Simulation summary

r2SCAN+rVV10 with HSE06 band edges predicts that Bi₂Se₃(0001) [R-3m] on top of Na₂Se(111) [Fm-3m] has a valence band offset of the film with respect to the substrate of -0.667 eV and a conduction band offset of the film with respect to the substrate of -3.39 eV.
r2SCAN+rVV10 predicts that Cu(111)/LiNbO₃(11−20) (lithium niobate type) has an interfacial distance of 1.79 Å.
r2SCAN+rVV10 gives Fm-3m Co2MnSi(110) on P21/c Pb2O3(100) a closest atomic contact across the interface of 1.89 Å and an interface dipole of -0.263 eV.
r2SCAN+rVV10 with HSE06 band edges predicts that GeTe(110) [Fm-3m] on top of BaTe₂(101) [I4/mcm] has a valence band offset of the film with respect to the substrate of 0.248 eV and a conduction band offset of the film with respect to the substrate of -0.551 eV.
r2SCAN+rVV10 predicts that GaSe(0001) [P6₃/mmc]/CuAlS₂(101) [I-42d] has an ideal work of separation of 0.214 J/m², a closest atomic contact across the interface of 3.36 Å and an interface dipole of -0.0641 eV.
r2SCAN+rVV10 predicts that F-43m AlSb(110) on P42/mnm NiF2(110) has an ideal work of separation of 0.601 J/m², a closest atomic contact across the interface of 1.83 Å and an interface dipole of -0.507 eV.
r2SCAN+rVV10 gives Ba₄As₂O(001) [I4/mmm]/Al₂O₃(11-23) [R-3c] an ideal work of separation of 1.72 J/m², a closest atomic contact across the interface of 2.39 Å and an interface dipole of -0.430 eV.
r2SCAN+rVV10 with HSE06 band edges gives TiS₂(0001) [P-3m1] on top of CaSe(100) [Fm-3m] a valence band offset of the film with respect to the substrate of -0.255 eV and a conduction band offset of the film with respect to the substrate of -2.49 eV.
r2SCAN+rVV10 with HSE06 band edges predicts that BiNbO₄(110) [Pnna] on top of C(111) [Fd-3m] has a valence band offset of the film with respect to the substrate of -1.22 eV and a conduction band offset of the film with respect to the substrate of -2.39 eV.
r2SCAN+rVV10 predicts that BaZrO₃(100) [Pm-3m]/TiO₂(100) [P4₂/mnm] has an ideal work of separation of 1.21 J/m², a closest atomic contact across the interface of 1.76 Å and an interface dipole of -1.55 eV.
r2SCAN meta-GGA predicts that 211 MAX phase AlTa₂C has a misfit strain for the best symmetry-preserving match to ZnO(0001) of 5.2 %, a minimum matching area on ZnO(0001) within 2% lattice mismatch of 109 Å², an epitaxial strain on ZnO(0001) (best simple symmetry-preserving lattice match) of 5.2 % and a strain ε at the optimal simple lattice match with ZnO(0001) of 5.2 %.
r2SCAN+rVV10 with HSE06 band edges gives Pnma YF3(101) on R-3m KYS2(0001) a valence band offset of the film with respect to the substrate of -4.92 eV and a conduction band offset of the film with respect to the substrate of 2.15 eV.